{"compound": "PtAg2", "system": "(10-11) film, about 11 Å thick ({511} on the underlying cubic axes)", "method": "DFT-LDA", "density of states within about 0.2 eV of the Fermi level [states/eV per atom]": 0.397}
{"compound": "MgTi2Pt2(100)", "space_group": "P4/mbm", "system": "film thickness 3.8 Å", "method": "optB88-vdW", "remark": "doubtful: it includes the strain energy of another functional's geometry", "surface energy [J/m2]": 1.98}